compound  symmetry  case  theory  result
CuAu-ordered Ga$_{0.5}$Al$_{0.5}$As  P$\bar{4}$m2  cobalt interstitial defect ($\mathrm{Co_{i}}$), chemically ordered alloy  DD-RSH-CAM  nearest-neighbor Co-As distance (charge state +2) 2.49 Å; nearest-neighbor Co-Ga distance (charge state +1) 2.57 Å
cubic ordered Ga$_{0.875}$Al$_{0.125}$As  F$\bar{4}$3m  cobalt substitutional on gallium ($\mathrm{Co_{Ga}}$), ordered alloy, Wyckoff position 4a, coordinated by 4 As at an average distance of 2.46 Å  r2SCAN  nearest-neighbor Co-As distance (charge state 0) 2.34 Å; displacement of Co from the lattice site in charge state 0 0.04 Å; nearest-neighbor Co-As distance (charge state -1) 2.37 Å; displacement of Co from the lattice site in charge state -1 0.04 Å